First-principles data

| crystal | symmetry | case | theory | γ_surf [J m⁻²] |
|---|---|---|---|---|
| Be3ZnS2Se2 | R3m | (11-20) surface, 3.6 Å film | PET-OMat-S (machine-learned potential) | 0.23 |